Calculated properties

Be$_{13}$La in Fm$\bar{3}$c was studied in r²SCAN+rVV10, where its density equals 3.02 g/cm³, its energy above competing phases equals -81 meV/atom, its cohesive energy equals 4.05 eV/atom and its states at Fermi level equals 0.19 per eV per atom. Measurements on Be13La (Fm-3c) find a density of 2.98 g/cm³ (X-ray density).
Rh$_{6}$LaAs$_{4}$ in P$\bar{6}$m2 was studied in DFT (r2SCAN), where its density equals 10.01 g/cm³, its cohesive energy equals 5.11 eV/atom and its states at Fermi level equals 0.509 per eV per atom.
Within r²SCAN+U+rVV10, FeTlF$_{4}$ in P$\bar{6}$2m is found to have a density of 5.91 g/cm³.
RbLiBa2SCl4 in I4/mcm was studied in DFT (r2SCAN), where its density equals 3.44 g/cm³ and its cohesive energy equals 4.04 eV/atom.
Within DFT (r2SCAN), Tc$_{2}$TaSi in Cmcm is found to have a density of 11.53 g/cm³, an energy above competing phases of 31 meV/atom, a cohesive energy of 6.81 eV/atom and a states at Fermi level of 0.60 per eV per atom.
Within DFT (r2SCAN), gamma-trilithium nitride is found to have a density of 1.89 g/cm³ and an energy above competing phases of 143 meV/atom. Experiment gives Li3N (phase not stated) a density of 1.27 g/cm³ (hexagonal).
CuSr$_{3}$BaO$_{5}$ in Cmcm was studied in DFT (r2SCAN), where its density equals 5.32 g/cm³, its energy above competing phases equals 48 meV/atom and its cohesive energy equals 5.05 eV/atom.
Pa3Co2 in R-3 was studied in DFT (r2SCAN), where its density equals 14.06 g/cm³, its energy above competing phases equals 16 meV/atom, its cohesive energy equals 5.88 eV/atom and its states at Fermi level equals 1.15 per eV per atom.
LaRh6Ge4 in P-6m2 was studied in DFT (r2SCAN), where its density equals 10.04 g/cm³, its energy above competing phases equals -54 meV/atom, its cohesive energy equals 5.52 eV/atom and its states at Fermi level equals 0.34 per eV per atom.
RuKO$_{2}$ in C2/m was studied in r²SCAN+rVV10, where its density equals 5.74 g/cm³, its energy above competing phases equals 26 meV/atom, its cohesive energy equals 4.60 eV/atom and its states at Fermi level equals 0.28 per eV per atom.
Within r²SCAN+rVV10, Lu$_{2}$LiNaTe$_{4}$ in R$\bar{3}$m is found to have a density of 6.44 g/cm³, an energy above competing phases of 4 meV/atom and a cohesive energy of 4.21 eV/atom.
Within rev-vdW-DF2, PaTe$_{3}$ in P2$_{1}$/m is found to have a density of 8.03 g/cm³, an energy above competing phases of -42 meV/atom and a states at Fermi level of 0.80 per eV per atom.
SmHg3 in Pm-3m was studied in DFT (r2SCAN), where its density equals 12.66 g/cm³ and its states at Fermi level equals 0.907 per eV per atom.
CoAlSi in Pnma was studied in DFT-PBEsol, where its density equals 4.86 g/cm³ and its states at Fermi level equals 0.19 per eV per atom.
Hg$_{2}$OCl in C2/c was studied in r²SCAN+rVV10, where its density equals 9.28 g/cm³, its energy above competing phases equals -7 meV/atom and its cohesive energy equals 2.01 eV/atom. In experiments on it, the density is 9.31 g/cm³ (terlinguaite, X-ray).
Cu2BI5 in C2 was studied in r²SCAN+rVV10, where its density equals 5.32 g/cm³, its energy above competing phases equals 68 meV/atom and its cohesive energy equals 2.82 eV/atom.